Simulation summary

hydroxylated monoclinic ZrO2(-111), with 4.5 bridging OH per nm², MoCl5 adsorbed on a full inhibitor layer of butanethiol (bound by BuSH + OH* → C4H9S* + H2O; 3.0 per nm²), less one molecule per cell,, 1.33 nm² cell
functional: optB88-vdW//r2SCAN+rVV10
remark: not checked against measurements
molecular adsorption energy (negative if bound): -2.31 eV

amorphous In-Ga mixed oxide with a molar In-to-Ga ratio of 1:5, In atom (bonded to 6 O; 3.87 Å from the defect) at an O vacancy holding one H (charge +1; as H on metal; the missing O was bonded to 1 In and 3 Ga; nearest metals Ga at 2.0 Å, In at 2.3 Å, Ga at 2.4 Å, Ga at 2.9 Å and In at 3.6 Å)
functional: r2SCAN meta-GGA
remark: such values missed their lab check, which had only other elements; a learned potential made the glass
indium-115 quadrupolar coupling C_Q: -181 MHz
asymmetry parameter of the nuclear quadrupole interaction: 0.45